compound, space group, system, functional, remark, result
trigonal ZrTeS, "P3m1, No. 156", -, r²SCAN+rVV10, -, "absorption cross section per particle volume (C_abs/V) for a small sphere immersed in water, 400 to 700 nm 18 μm²/μm³; absorption cross section per particle volume (C_abs/V) for a small sphere immersed in water, 700 to 1350 nm 2.1 μm²/μm³"
trigonal Cu2TaF8, "P-3m1, No. 164", -, DFT (r2SCAN), elastically unstable, single-crystal elastic constant C11 46.6 GPa; single-crystal elastic constant C12 83.8 GPa; single-crystal elastic constant C13 47.6 GPa; single-crystal elastic constant C33 182 GPa; single-crystal elastic constant C44 19.0 GPa; single-crystal elastic constant C14 0.8 GPa
tetragonal Cr2RuPt9, "P4/mmm, No. 123", -, DFT (r2SCAN), -, (ρλ)_max (worst transport axis) 12.5 ×10⁻¹⁶ Ω m²; degree of transport spin polarisation 11 %
Zr3PdIn4, P4/mmm, -, DFT (r2SCAN), -, closest Pd–In contact distance 2.82 Å; closest Zr–In contact distance 3.10 Å
Au8ZnGe2, C2/m, -, DFT (r2SCAN), -, "absorption cross section per particle volume (C_abs/V) for a small sphere immersed in water, 400 to 700 nm 17 μm²/μm³; absorption cross section per particle volume (C_abs/V) for a small sphere immersed in water, 700 to 1350 nm 2.7 μm²/μm³"
monoclinic La3Cu2Ga4, "C2/m, No. 12", -, DFT (r2SCAN), -, volume per atom 23 Å³/atom
orthorhombic SnBi, "Imm2, No. 44", -, r²SCAN+rVV10, -, bare conduction-electron plasma energy Ep 8.64 eV; minimum unscreened ħω_p over polarizations 8.41 eV; lowest plasmon energy ħω_pl 14.16 eV; localized surface plasmon resonance quality factor −ε1/ε2 at 633 nm 2.1; solar absorptance αs (opaque) 14 %; visible light transmittance of a 10 nm film 20 %
tetragonal WNi4Pt5, "P4/mmm, No. 123", -, DFT (r2SCAN), -, bulk elastic modulus 243 GPa
tetragonal CaAu2Al4Si, "P4/nmm, No. 129", -, DFT (r2SCAN), "metallic, and in good metals electrons carry most of the heat", "K/G 2.03; speed of longitudinal sound waves 5.14 km/s; shear sound velocity 2.80 km/s; vm 3.13 km/s; θD 350 K; κL,min 0.85 W/(m K)"
CoInSb, F-43m, 121Sb Mössbauer spectrum, DFT (r2SCAN), -, Sb isomer shift relative to InSb 0.84 mm/s; eQV_zz(Sb) 0.26 mm/s; electric field gradient Vzz at Sb -0.59 ×10²¹ V/m²; ηQ(Sb) 0.00
monoclinic Rb2Cu3CrF12, "C2/m, No. 12", -, r²SCAN+U, -, closest Cr–F contact distance 1.82 Å; closest Cu–F contact distance 1.90 Å; closest Rb–F contact distance 2.92 Å
monoclinic Ag5IF4, "C2/m, No. 12", -, r²SCAN shifted to the HSE06 gap, -, theoretical onset–gap separation (E_onset − E_gap) 0.74 eV; photon energy hν at the 10 per micron onset of direct absorption 3.22 eV; α_dir(589 nm) 2.9 per μm; theoretical maximum power conversion efficiency of a 0.5 μm thick solar cell from direct absorption 22.3 %
orthorhombic Mg3Pd2Al9, "Immm, No. 71", -, DFT (r2SCAN), -, average partial charge on magnesium by Bader partitioning 1.58 e; average partial charge on palladium by Bader partitioning -2.50 e; average partial charge on aluminum by Bader partitioning 0.03 e
monoclinic Cu2Te3, "C2/m, No. 12", -, r²SCAN+rVV10, -, density 7.39 g/cc
La8CoNi2Ru, P2/m, -, DFT (r2SCAN), -, closest La–Co contact distance 2.72 Å; closest La–Ni contact distance 2.77 Å; closest La–Ru contact distance 2.80 Å
trigonal Ni2Al2Si, "P-3m1, No. 164", -, DFT (r2SCAN), -, density of states at the Fermi level 0.24 per eV per atom
orthorhombic Sr2Pt4Al3, "Cmce, No. 64", -, DFT (r2SCAN), -, interband ε2 at 0.5 eV 72; interband ε2 at 0.75 eV 61; interband ε2 at 1 eV 47; interband ε2 at 1.25 eV 28; interband ε2 at 1.5 eV 21; interband ε2 at 2 eV 13
hexagonal LiBC, "P6_3/mmc, No. 194", -, DFT (r2SCAN), -, density of states effective mass for electrons 1.3 m0; conduction band effective density of states Nc at 300 K 3.6e+19 cm⁻³; gap to the next-higher conduction band 0.00 eV; effective mass (holes) 0.64 m0; hole density-of-states effective mass 2.2 m0; valence-band effective DOS at 300 K 8e+19 cm⁻³
orthorhombic Y5P4Te, "Immm, No. 71", -, DFT (r2SCAN), -, shear elastic modulus 58.9 GPa; Young modulus 144 GPa; lateral contraction ratio ν 0.22; density 4.79 g/cc; bulk modulus 84.9 GPa; universal elastic anisotropy (AU) 0.49
triclinic AgTiMoO6, "P1, No. 1", -, DFT (r2SCAN), -, average partial charge on silver by Bader partitioning 1.16 e; average partial charge on titanium by Bader partitioning 2.29 e; average partial charge on molybdenum by Bader partitioning 2.82 e; average partial charge on oxygen by Bader partitioning -1.05 e
Sc2IrAu, P4/mmm, -, DFT (r2SCAN), -, (ρλ)_max (worst transport axis) 17.0 ×10⁻¹⁶ Ω m²
orthorhombic Rb2OSeCl4, "Cmcm, No. 63", -, r²SCAN with spin–orbit coupling, -, spin-splitting energy ΔE (VB) 0.00 meV; linear-in-k valence-band spin-splitting parameter 0.00 eV Å; spin splitting ΔCB 0.00 meV; conduction-band spin-splitting constant α 0.00 eV Å
low-temperature tetragonal La2NiO4, -, -, hybrid DFT (HSE06), -, "theoretical smallest direct band-gap energy Eg,dir 3.88 eV"
columbite-type NiV2O6, "Pbcn, No. 60", -, r²SCAN+U, -, shear elastic modulus 75.0 GPa; Young modulus 196 GPa; lateral contraction ratio ν 0.31; density 4.81 g/cc; bulk modulus 168 GPa; universal elastic anisotropy (AU) 0.46
Re2SCl8, C2/m, -, r²SCAN+rVV10, -, mean Bader basin volume V_Bader of Re 12.9 Å³; mean Bader basin volume V_Bader of S 24.8 Å³; mean Bader basin volume V_Bader of Cl 28.6 Å³
Ca2LuTaO6, P21/c, -, DFT (r2SCAN), -, n(O 2p) per atom summed over filled states 5.1; barycentre of the filled part of the O 2p band referenced to the valence band edge Ev -1.89 eV
tetragonal Cu4NiS4, "I-42m, No. 121", -, DFT (r2SCAN), -, Cu 3d PDOS at EF (states/eV/Cu atom) 0.37; Ni 3d PDOS at EF (states/eV/Ni atom) 1.37; S 3p PDOS at EF (states/eV/S atom) 0.57
rhombohedral KBe2AlF8, "R-3m, No. 166", -, r²SCAN with spin–orbit coupling, -, SOC-corrected r2SCAN band gap 7.60 eV
rhombohedral Ag2Mn3Br8, "R-3m, No. 166", -, r²SCAN+U+rVV10, -, effective mass of conduction electrons within the a–b plane 0.31 m0; electron effective mass along c 0.30 m0
monoclinic Na2LiNpO4, "P2/m, No. 10", -, r²SCAN+U, -, closest Np–O contact distance 1.97 Å; closest Li–O contact distance 2.05 Å; closest Na–O contact distance 2.34 Å
tetragonal Sc5Rh4Sn, "P4/mmm, No. 123", -, DFT (r2SCAN), -, (ρλ)_max (worst transport axis) 22.3 ×10⁻¹⁶ Ω m²
monoclinic Tl2SmErS4, "P2/m, No. 10", -, r²SCAN+rVV10, 4f levels left out, theoretical band gap 1.7 eV